Computed values

Calculations on CdZnSnGeO6 (R3) (+1.8% shear, axes [0001] and [1-100]) with HSE06@PBE (remark: doubtful: differences from other cells or methods may come from unequal k-meshes, smearings or other settings) yield a calculated energy gap of 3.19 eV.

Calculations on Sn4SSeTe2 (Pm) with rev-vdW-DF2 yield a volume of 29.2 A^3/atom.

Calculations on MoWCo4 (F-43m) with MACE-MPA-0 (machine-learned potential) yield a volume of 12.0 A^3/atom.

With DFT (PBE), we obtain for SnSiO4 (C2221) a me* of 0.57 m₀.

Calculations on Sb2Te3 (R-3m) (+1% biaxial strain in the (0001) plane) with PBE+D3 yield a calculated energy gap of 0.00 eV. Experiment gives unstrained Sb2Te3 (rhombohedral, R-3m) a band gap of 0.3 eV.

With DFT (PBEsol), we obtain for L11 PtAg (R-3m) an average DOS within approximately ±0.2 eV of the Fermi level of 0.419 states/eV per atom and a mean magnitude of the group velocity on the Fermi surface of 8.112 10⁵ m/s.

With DFT-LDA, we obtain for NiCu2Al (P2/m) (+1% (001) biaxial strain) an average DOS within approximately ±0.2 eV of the Fermi level of 0.453 states/eV per atom and a mean magnitude of the group velocity on the Fermi surface of 5.299 10⁵ m/s.

With vdW-DF-cx, we obtain for Pb4C3Ge (P3m1) an average DOS within approximately ±0.2 eV of the Fermi level of 0.277 states/eV per atom.

With DFT (PBEsol), we obtain for Al4PAs3 (P-43m) (remark: doubtful) a static dielectric constant κ of 11.3.

Calculations on a 2D sheet of Sb4Se3Te3 (biaxial in-plane strain ε = +3%) with DFT (PBEsol) yield a valence band maximum below the vacuum level of 5.34 eV.

With r2SCAN meta-GGA, we obtain for BaTeF6 (Fdd2) (ε_[010] = -2%, uniaxial) (remark: doubtful) a directionally averaged hole effective mass (harmonic mean) of 4.533 m₀.

Calculations on CdMg4O5 (I-4m2) with DFT-LDA (remark: doubtful) yield a directionally averaged hole effective mass (harmonic mean) of 1.369 m₀.

With DFT (PBE), we obtain for Mo3NbO8 (P2/m) (remark: doubtful) a highest spin moment of any atom of 1.212 μ_B.

With PET-OMat-S+D3(BJ) (machine-learned potential), we obtain for Ga2AlSbAs2 (P3m1) (ε_[11-20] = -1%, uniaxial) a lowest q = 0 optical phonon frequency ν_opt (minus sign if imaginary) of 45.62 cm⁻¹.

Calculations on BaMg2Al2 (Cm) with PET-OMat-S (machine-learned potential) yield a formation enthalpy of -0.09 eV/atom.

Calculations on Sr2SnPbO6 (I4/m) with DFT (PBEsol) (remark: without LO-TO splitting) yield an ω_max(Γ) of 681 cm⁻¹.

With DFT (PBE), we obtain for MgSeO4 (Cmcm) a volume of 12.8 A^3/atom.

Calculations on Zr3GeO8 (I-42m) with DFT (PBE) (remark: doubtful) yield a me* of 1.13 m₀.

With DFT (PBEsol), we obtain for chalcopyrite ZnSiAs2 (I-42d) (keeping the ZnGeAs2 lattice) a C13 of 40.29 GPa, a C33 of 99.92 GPa, a C44 of 53.92 GPa, a Poisson's ratio (Voigt–Reuss–Hill average) of 0.215, a longitudinal sound speed in the polycrystalline material of 5.086 km s⁻¹ and a polycrystalline transverse sound velocity of 3.066 km s⁻¹.

With MACE-MPA-0 (machine-learned potential), we obtain for Pb2CdS3 (P-3m1) a bulk modulus of 56 GPa.

Calculations on Fe3Cu3Se4 (Cm) with DFT (PBEsol) yield a volume of 16.2 A^3/atom.

With DFT (PBE), we obtain for AgNaClBr (P3m1) (remark: doubtful) a directionally averaged hole effective mass (harmonic mean) of 1.085 m₀.

Calculations on YSc2N3 (P21/m) with DFT (PBE) yield a volume of 12.6 A^3/atom.

With LAK, we obtain for Sn3SiC4 (P-43m) (+1.6% biaxial strain parallel to (001), zero out-of-plane strain) a me* of 0.26 m₀.

Calculations on W3MoSe8 (Imm2) (-1% (001) biaxial strain) with r2SCAN+rVV10 (remark: doubtful) yield a me* of 0.46 m₀.

Calculations on CaMg14Nb (P-6m2) with DFT (PBEsol) yield a formation enthalpy of 0.10 eV/atom.

Calculations on TaNbN2 (C2/m) (+3% biaxial strain parallel to (001), zero out-of-plane strain) with revPBE yield an average DOS within approximately ±0.2 eV of the Fermi level of 0.195 states/eV per atom.

Calculations on HfGeO4 (I-4m2) with DFT (PBEsol) yield a formation enthalpy of -2.62 eV/atom.

Calculations on a 2D sheet of WSeTe (biaxial in-plane strain ε = +4.8%) with HSE06@PBE yield a calculated smallest direct gap of 1.240 eV.

With PET-OMat-S (machine-learned potential), we obtain for MgGeN2 (P3m1) (-1.6% uniaxial strain along [0001]) a volume of 12.2 A^3/atom.

With GFN1-xTB (tight binding), we obtain for TiSi3C4 (P3m1) a C13 of 100.3 GPa, a C33 of 326.7 GPa and a C44 of 60.34 GPa.

With r2SCAN+rVV10, we obtain for Mg3SnO (Pm-3m) a formation enthalpy of -1.17 eV/atom.